Simulation summary

crystal, space group, case, functional, work function Φ [eV]
Zr2InC MAX phase (0001) surface, P6_3/mmc, "top layer Zr, then C", r2SCAN, 4.5
Hf2Ga3, Fdd2, "(111) surface, ending in Hf over Ga", r2SCAN, 4.0
hexagonal Mg4IrPdSi2 (10-10) surface, P-6m2, "top layer 2 Si, then Mg2Ir", r2SCAN, 4.5
tetragonal Ti2CoPd (100) surface, P4/mmm, "top layer CoPd, then 2 Ti", r2SCAN, 4.5
monoclinic Y4AsTe2Se (10-1) surface, P2/m, "top layer Y, then TeSe", r²SCAN+rVV10, 2.7
cubic LaRhSi (110) surface, P2_13, "top layer La, then LaRhSi", r2SCAN, 2.6
B2 HfRu (111) surface, -, "top layer a half layer of Ru, then Hf", r2SCAN, 3.8
cubic RuRhZnSn (100) surface, F-43m, "top layer ZnSn, then RuRh", r2SCAN, 4.0
tetragonal Hf4NiP (100) surface, P4/mcc, "top layer P, then Hf", r2SCAN, 4.5
cubic Pr3AlN (111) surface, Pm-3m, "top layer a half layer of N, then Pr3Al", r²SCAN+rVV10, 3.5
ε-Ti2N, P42/mnm, "(110) surface, ending in Ti over Ti2N2", r2SCAN, 3.6
orthorhombic YFe6Ga6 (010) surface, Immm, "top layer YGa4, then Ga", r2SCAN, 4.3
NaCl-type NdBi (111) surface, -, "top layer a half layer of Nd, then Bi", r²SCAN+rVV10, 2.2
Zr3NiO, Cmcm, "(001) surface, ending in half a plane of O over Zr", r2SCAN, 3.1
monoclinic La4GeSb2Se (10-1) surface, P2/m, "top layer La2GeSb, then La", r²SCAN+rVV10, 3.7
tetragonal BaAgSn3 (001) surface, I4mm, "top layer a half layer of Ba, then Sn", r2SCAN, 2.8
monoclinic CaVO3 (11-1) surface, C2/m, "top layer O, then V and O", r2SCAN, 6.1
half-Heusler MgCuBi (111) surface, F-43m, "top layer Bi, then Cu", r2SCAN, 4.8
hexagonal PrVGe3 (0001) surface, P6_3/mmc, "top layer PrGe3, then V", r2SCAN, 3.7
hexagonal LuCo3B2 (0001) surface, P6/mmm, "top layer 3 Co, then LuB2", r2SCAN, 4.6
orthorhombic TiBi2 (001) surface, Fddd, "top layer Bi, then 2 Ti", r2SCAN, 4.3
Tm2Pt, Pnma, "(100) surface, ending in half a plane of Tm over Tm and Pt", r2SCAN, 2.8
Sc3Mg3Rh2, P-62m, "(11-20) surface, ending in Mg over 2 Sc", r2SCAN, 3.3
orthorhombic Pd5In3 (010) surface, Pbam, "top layer a half layer of PdIn, then Pd", r2SCAN, 4.4
La3Ga, Pm-3m, "(110) surface, ending in half a plane of La over LaGa", r2SCAN, 2.5
Ca3Au3In, Pnma, "(101) surface, ending in Ca over Ca and Au2In", r2SCAN, 2.8
tetragonal ZrAu2 (110) surface, I4/mmm, "top layer ZrAu2, then ZrAu2", r2SCAN, 4.4
hexagonal Hf5Si3 (10-11) surface, P6_3/mcm, "top layer 2 Hf, then Si", r2SCAN, 3.5
orthorhombic Li2Ca3N6 (140) surface, Pmma, "top layer 0.5 Ca (out of CaN), then 0.5 N (out of 2 N), a half layer of N, 0.5 N (out of CaN), a half layer of Li, Ca, a half layer of Li, CaN0.5 (out of CaN), 2 N, 1.5 N (out of 2 N), Ca0.5N (out of CaN) and Li", r2SCAN, 2.5
monoclinic Ag3SnSe2S2 (20-1) surface, C2, "top layer Ag, then S", r²SCAN+rVV10, 5.5
orthorhombic Ru2Si3 (100) surface, -, "top layer a half layer of Si, then Si and Ru", r2SCAN, 4.9
orthorhombic La4C2Br5 (011) surface, Immm, "top layer a half layer of Br, then Br and La", r²SCAN+rVV10, 3.8